DFT results

crystal & space group & case & theory & remark & result & experimental value \\
\hline
AlB2-type zirconium diboride & - & - & revPBE & - & formation enthalpy -1.0 eV/atom & formation enthalpy -76.7 kcal/mol (reference value adopted for thermochemical estimates) \\
rhombohedral zinc silicon nitride & R3m & biaxially strained by +1.6% in the (0001) plane & DFT-PBEsol & without LO-TO splitting & highest Γ-point phonon frequency 978 cm^-1 & - \\